- non-crystalline InGaZnO4, Zn atom (neighbours O at 1.98, 2.12, 2.14 and 2.20 Å; H at 1.64 Å; nearest metal Zn at 2.69 Å; 1.64 Å from the defect) at an O vacancy holding one H (charge -1; as H on metal; the missing O was bonded to 1 In, 1 Ga and 2 Zn; nearest metals Zn at 1.9 Å, Zn at 2.1 Å, In at 2.7 Å, Ga at 2.7 Å and Zn at 3.1 Å): r2SCAN (remark: such values missed their lab check; a learned potential made the glass; metals trap two of the electrons, and in HSE06 such forms are almost never as stable as charge +1) quadrupole coupling C_Q of ⁶⁷Zn 25.3 MHz, field-gradient asymmetry η 0.24